r2SCAN gives orthorhombic Ho$_3$FeB$_7$ (space group Cmcm) a B$_0$ of 177 GPa.

r2SCAN+rVV10 predicts that tetragonal Ga$_4$GeSb$_2$Te (space group I$\bar{4}$2m) has a calculated E$_{gap}$ of 0.56 eV.